Computed values

rev-vdW-DF2 gives an ordered monolayer of the carboxylic acid C12H24O2 (R-COOH → RCOO* + H*, R = undecyl, H* on a surface anion) on bare rutile TiO2(110) (5.23 molecules per nm², 2 per cell) (remark: not checked against measurements; sensitive to the slab's thickness; not every molecule is bonded to the surface; protons moved, so the layer isn't quite the equation's product) a reaction energy per molecule relative to the uncoated surface and gas-phase molecules (negative = favorable) of -2.18 eV and an area-normalised energy of reaction between the uncoated substrate and the vapour (negative when exothermic) of -11.4 eV/nm². rev-vdW-DF2 predicts that an ordered monolayer of the alkyne C14H26 (R-C≡CH → RCC* + ½ H2, R = dodecyl) on clean Ag(111) (packing density 4.63 molecules/nm², 1 per supercell) (remark: not checked against measurements) has a reaction energy per molecule relative to the uncoated surface and gas-phase molecules (negative = favorable) of -1.02 eV, an area-normalised energy of reaction between the uncoated substrate and the vapour (negative when exothermic) of -4.7 eV/nm² and a work function of the bare surface of 4.77 eV. BEEF-vdW on rev-vdW-DF2 geometries predicts that an ordered monolayer of the thiol C7H8S (R-SH → RS* + H*, R = benzyl, H* on a surface anion) on bare GaN(10-10) (2.43 molecules per nm², 2 per cell) (remark: not checked against measurements) has a reaction energy per molecule relative to the uncoated surface and gas-phase molecules (negative = favorable) of -2.77 eV. BEEF-vdW on rev-vdW-DF2 geometries gives an ordered monolayer of the phosphonic acid C10H6F17O3P (R-PO(OH)2 → RPO3* + H2, R = 1H,1H,2H,2H-perfluorodecyl) on clean Al(111) (packing density 2.42 molecules/nm², 1 per supercell) (remark: not checked against measurements; a thicker slab binds a little more weakly) a reaction energy per molecule relative to the uncoated surface and gas-phase molecules (negative = favorable) of -3.91 eV. optB88-vdW on rev-vdW-DF2 geometries predicts that an ordered monolayer of the phosphonic acid C8H19O3P (R-PO(OH)2 → RPO3H* + ½ H2, R = octyl) on unfunctionalized RuAl(110) (packing density 3.19 molecules/nm², 2 per supercell) (remark: not checked against measurements; r2SCAN+rVV10's magnetism here may be an artefact) has a reaction energy per molecule relative to the uncoated surface and gas-phase molecules (negative = favorable) of -2.95 eV. optB88-vdW on rev-vdW-DF2 geometries gives an ordered monolayer of the thiol C10H5F17S (R-SH → RS* + ½ H2, R = 1H,1H,2H,2H-perfluorodecyl) on unfunctionalized ZrN(100) (packing density 3.82 molecules/nm², 2 per supercell) (remark: not checked against measurements) a reaction energy per molecule relative to the uncoated surface and gas-phase molecules (negative = favorable) of -3.01 eV. optB88-vdW on rev-vdW-DF2 geometries predicts that an ordered monolayer of the phosphonic acid C8H19O3P (R-PO(OH)2 → RPO3H* + H*, R = octyl, H* on a surface anion) on bare tetragonal SrTiO3(001), SrO-ended (4.95 molecules per nm², 3 per cell) (remark: not checked against measurements) has a reaction energy per molecule relative to the uncoated surface and gas-phase molecules (negative = favorable) of -3.70 eV. r²SCAN+rVV10 on rev-vdW-DF2 geometries predicts that an ordered monolayer of the sulfonic acid C6H6O3S (R-SO3H → RSO3* + H*, R = phenyl, H* on a surface anion) on bare (1-102)-oriented α-Al₂O₃ substrate (packing density 2.74 molecules/nm², 2 per supercell) (remark: not checked against measurements) has a reaction energy per molecule relative to the uncoated surface and gas-phase molecules (negative = favorable) of -3.95 eV. rev-vdW-DF2 predicts that an ordered monolayer of the alcohol C18H38O (R-OH → RO* + H*, R = octadecyl, H* on a surface anion) on clean β-Ga₂O₃(010) slab (packing density 1.46 molecules/nm², 1 per supercell) (remark: not checked against measurements; the uncoated surface has a lower, rebuilt form; includes a rearrangement of the surface) has a reaction energy per molecule relative to the uncoated surface and gas-phase molecules (negative = favorable) of -3.87 eV and an area-normalised energy of reaction between the uncoated substrate and the vapour (negative when exothermic) of -5.6 eV/nm². optB88-vdW on rev-vdW-DF2 geometries gives an ordered monolayer of the phosphonic acid C18H39O3P (R-PO(OH)2 → RPO3H* + H*, R = octadecyl, H* on a surface anion) on unfunctionalized AlN(10-10) (packing density 3.24 molecules/nm², 1 per supercell) (remark: not checked against measurements; protons moved, so the layer isn't quite the equation's product) a reaction energy per molecule relative to the uncoated surface and gas-phase molecules (negative = favorable) of -8.65 eV. optB88-vdW on rev-vdW-DF2 geometries gives an ordered monolayer of the carboxylic acid C13H26O2 (R-COOH → RCOO* + H*, R = dodecyl, H* on a surface anion) on pristine (110) surface of rutile SnO₂ (packing density 2.33 molecules/nm², 1 per supercell) (remark: not checked against measurements; sensitive to the slab's thickness) a reaction energy per molecule relative to the uncoated surface and gas-phase molecules (negative = favorable) of -3.87 eV. optB88-vdW on rev-vdW-DF2 geometries predicts that an ordered monolayer of the carboxylic acid C12H24O2 (R-COOH → RCOO* + ½ H2, R = undecyl) on bare Ir(111) (3.93 molecules per nm², 1 per cell) (remark: not checked against measurements; a thicker slab probably binds a little more strongly) has a reaction energy per molecule relative to the uncoated surface and gas-phase molecules (negative = favorable) of -2.04 eV. rev-vdW-DF2 gives an ordered monolayer of the alcohol C4H10O (R-OH → RO* + ½ H2, R = butyl) on clean Ni(111) (packing density 3.85 molecules/nm², 1 per supercell) (remark: not checked against measurements) a reaction energy per molecule relative to the uncoated surface and gas-phase molecules (negative = favorable) of -0.82 eV, an area-normalised energy of reaction between the uncoated substrate and the vapour (negative when exothermic) of -3.2 eV/nm² and a work function of the bare surface of 5.37 eV. r²SCAN+rVV10 on rev-vdW-DF2 geometries gives an ordered monolayer of the carboxylic acid C7H6O2 (R-COOH → RCOO* + ½ H2, R = phenyl) on bare Rh(111) (4.02 molecules per nm², 2 per cell) (remark: not checked against measurements) a reaction energy per molecule relative to the uncoated surface and gas-phase molecules (negative = favorable) of -1.42 eV and a work function of the bare surface of 5.25 eV. BEEF-vdW on rev-vdW-DF2 geometries gives an ordered monolayer of the phosphonic acid C6H2F5O3P (R-PO(OH)2 → RPO3H* + ½ H2, R = pentafluorophenyl) on unfunctionalized TiN(100) (packing density 3.2 molecules/nm², 2 per supercell) (remark: not checked against measurements) a reaction energy per molecule relative to the uncoated surface and gas-phase molecules (negative = favorable) of -3.09 eV and a work function of the bare surface of 3.15 eV. r²SCAN+rVV10 on rev-vdW-DF2 geometries gives an ordered monolayer of the phosphonic acid C10H6F17O3P (R-PO(OH)2 → RPO3* + H2, R = 1H,1H,2H,2H-perfluorodecyl) on clean Au(111) (packing density 2.29 molecules/nm², 1 per supercell) (remark: not checked against measurements; without the herringbone reconstruction) a reaction energy per molecule relative to the uncoated surface and gas-phase molecules (negative = favorable) of 0.33 eV and a work function of the bare surface of 5.29 eV. optB88-vdW on rev-vdW-DF2 geometries predicts that an ordered monolayer of the sulfonic acid C10H5F17O3S (R-SO3H → RSO3* + ½ H2, R = 1H,1H,2H,2H-perfluorodecyl) on clean Pt(111) (packing density 2.5 molecules/nm², 1 per supercell) (remark: not checked against measurements) has a reaction energy per molecule relative to the uncoated surface and gas-phase molecules (negative = favorable) of -1.51 eV. rev-vdW-DF2 gives an ordered monolayer of the carboxylic acid C7H5F9O2 (R-COOH → RCOO* + ½ H2, R = 1H,1H,2H,2H-perfluorohexyl) on unfunctionalized NiAl(110) (packing density 2.89 molecules/nm², 1 per supercell) (remark: not checked against measurements) a reaction energy per molecule relative to the uncoated surface and gas-phase molecules (negative = favorable) of -1.92 eV, an area-normalised energy of reaction between the uncoated substrate and the vapour (negative when exothermic) of -5.5 eV/nm² and a work function of the bare surface of 4.91 eV. BEEF-vdW on rev-vdW-DF2 geometries predicts that an ordered monolayer of the aminosilane C8H21NSi (O-H* + R-SiMe2(NMe2) → O-SiMe2R* + HNMe2, R = butyl) on Si(111), with one OH on each top Si atom (packing density 2.61 molecules/nm², 1 per supercell) (remark: not checked against measurements) has a reaction energy per molecule relative to the uncoated surface and gas-phase molecules (negative = favorable) of -0.91 eV. optB88-vdW on rev-vdW-DF2 geometries gives an ordered monolayer of the thiol C6H5F9S (R-SH → RS* + ½ H2, R = 1H,1H,2H,2H-perfluorohexyl) on clean Co(0001) (packing density 3.81 molecules/nm², 2 per supercell) (remark: not checked against measurements) a reaction energy per molecule relative to the uncoated surface and gas-phase molecules (negative = favorable) of -2.35 eV. BEEF-vdW on rev-vdW-DF2 geometries gives an ordered monolayer of the carboxylic acid C13H26O2 (R-COOH → RCOO* + ½ H2, R = dodecyl) on bare Ta(110) (5.21 molecules per nm², 2 per cell) (remark: not checked against measurements; a carboxylate has bent over, and binds through its carbon too) a reaction energy per molecule relative to the uncoated surface and gas-phase molecules (negative = favorable) of -3.45 eV. r²SCAN+rVV10 on rev-vdW-DF2 geometries gives an ordered monolayer of the sulfonic acid C10H5F17O3S (R-SO3H → RSO3* + H*, R = 1H,1H,2H,2H-perfluorodecyl, H* on a surface anion) on clean monoclinic ZrO₂(001) (packing density 1.86 molecules/nm², 1 per supercell) (remark: not checked against measurements; the surface may rebuild to a lower form; includes a rearrangement of the surface) a reaction energy per molecule relative to the uncoated surface and gas-phase molecules (negative = favorable) of -4.05 eV. r²SCAN+rVV10 on rev-vdW-DF2 geometries gives an ordered monolayer of the carboxylic acid C12H25NO2 (R-COOH → RCOO* + ½ H2, R = 11-aminoundecyl) on clean Ru(0001) (packing density 5.29 molecules/nm², 1 per supercell) (remark: not checked against measurements) a reaction energy per molecule relative to the uncoated surface and gas-phase molecules (negative = favorable) of -2.37 eV and a work function of the bare surface of 5.16 eV. BEEF-vdW on rev-vdW-DF2 geometries predicts that an ordered monolayer of the thiol C2H6S (R-SH → RS* + H*, R = ethyl, H* on a surface anion) on adsorbate-free wurtzite-structure ZnO(10-10) (packing density 2.98 molecules/nm², 1 per supercell) (remark: not checked against measurements) has a reaction energy per molecule relative to the uncoated surface and gas-phase molecules (negative = favorable) of -1.85 eV. rev-vdW-DF2 gives an ordered monolayer of the carboxylic acid C9H18O2 (R-COOH → RCOO* + ½ H2, R = octyl) on bare CoSi2(111), ending in a Si-Co-Si trilayer (3.28 molecules per nm², 2 per cell) (remark: not checked against measurements) a reaction energy per molecule relative to the uncoated surface and gas-phase molecules (negative = favorable) of -1.55 eV, an area-normalised energy of reaction between the uncoated substrate and the vapour (negative when exothermic) of -5.1 eV/nm² and a work function of the bare surface of 5.32 eV. optB88-vdW on rev-vdW-DF2 geometries gives an ordered monolayer of the silanetriol C11H26O3Si (O-H* + R-Si(OH)3 → O-Si(OH)2R* + H2O, R = undecyl) on OH-saturated 4H-SiC(0001), each outermost Si carrying one OH (packing density 4.07 molecules/nm², 1 per supercell) (remark: not checked against measurements; on the hexagonally stacked one of this polytype's two terraces; the silanes aren't cross-linked) a reaction energy per molecule relative to the uncoated surface and gas-phase molecules (negative = favorable) of -1.74 eV. r²SCAN+rVV10 on rev-vdW-DF2 geometries predicts that an ordered monolayer of the thiol C8H18S (R-SH → RS* + ½ H2, R = octyl) on bare WC(0001), ending in W (packing density 4.55 molecules/nm², 1 per supercell) (remark: not checked against measurements) has a reaction energy per molecule relative to the uncoated surface and gas-phase molecules (negative = favorable) of -3.23 eV and a work function of the bare surface of 5.15 eV.